Calculated properties

formula  space group  system  method  result  experiment
TaRe2S5Se  P3m1, No. 156  -  rVV10  density of electronic states g(E) within roughly 0.2 eV on either side of the Fermi level 0.844 states/eV per atom; spin polarization around the Fermi energy 15.09 %; G_Hill 15.13 GPa; polycrystalline Young's modulus (Hill) 41.24 GPa; elastic constant C11 93.42 GPa; elastic constant C12 70.93 GPa  -
RuPtZnAl  F-43m, No. 216  -  N12  elastic constant C44 102.2 GPa; isotropic Poisson ratio (VRH) 0.302; aggregate compressional wave velocity VP 5.242 km/s; shear sound speed (polycrystalline) 2.792 km/s; θD^el 389.6 K  -
WC-type vanadium nitride  -  -  vdW-DF-cx  density of electronic states g(E) within roughly 0.4 eV on either side of the Fermi level 0.239 states/eV per atom  -
rhombohedral tungsten disulfide  -  -0.5% uniaxial strain along [11-20]  r2SCAN+D3(BJ)  theoretical minimum vertical band gap 1.994 eV  unstrained WS2 (3R, R3m): smallest direct gap 2.06 eV (77 K, A exciton transition energy, exciton binding not added)